Calculated properties

| formula | symmetry | system | method | remark | energy of formation [eV] |
|---|---|---|---|---|---|
| ordered In$_{0.875}$Ga$_{0.125}$As$_{0.125}$Sb$_{0.875}$ | Cm, no. 8 | neutral antimony vacancy ($\mathrm{V_{Sb}}$) (site 5 of 7), 48-site supercell, all Δμ = 0 relative to the elemental phases | DFT (PBEsol) | doubtful | 2.03 |